- bare a-InGaZnO₄, surface In atom (bonded to 4 O, and to O of the adsorbate; 1.1 Å below the adsorbate-free surface's top heavy atom) beside reacted HCOOH (split into CHO2 (on In and Zn) and H (on O)), at a coverage of 0.86/nm²: PBEsol ΔSCF on r2SCAN+rVV10 geometries (remark: its lab check passed, but had no case like this; one small patch, and a learned potential made the glass; its calibration, in a metal, may not carry over; other products may be lower) core-level In 3d5/2 binding energy (from the vacuum level of the adsorbate-free surface, calibrated to one measured line) 450.67 eV
- SiH₃SiH₂* → SiH₃* + SiH₂* on Ni-terminated δ-Ni₂Si(100) (lattice parameters b < a < c): harmonic transition-state theory on rev-vdW-DF2 (remark: this method missed its lab check on barriers; the barrier may be too low, as DFT didn't follow the whole path) log10 of the backward rate constant in s⁻¹ (300 °C, per site at unit coverages) 6.7